DFT results

Se vacancy decorated with F near the amorphous Al$_2$O$_3$/monolayer WSe$_2$ interface, 1.6 Å from interface 1 in monolayer WSe$_2$; HISS (remark: one site in one model; shallow levels aren't counted; includes a wider rearrangement of the stack); thermodynamically stable charge state for a Fermi energy at the VBM of single-layer WSe$_2$: 1 e; q$_{stable}$ (E$_F$ = E$_{CBM}$ of monolayer WSe$_2$): -2 e
W vacancy near the interface of amorphous HfO$_2$ on monolayer WSe$_2$, 3.2 Å inside the 1L-WSe$_2$ from interface 2, site with 6 bonds to Se; TASK (remark: one site in one model; shallow levels aren't counted; the carrier is trapped on other atoms nearby; a broken-symmetry spin state); thermodynamically stable charge state for a Fermi energy at the VBM of single-layer WSe$_2$: 0.00 e; q$_{stable}$ (E$_F$ = E$_{CBM}$ of monolayer WSe$_2$): -3 e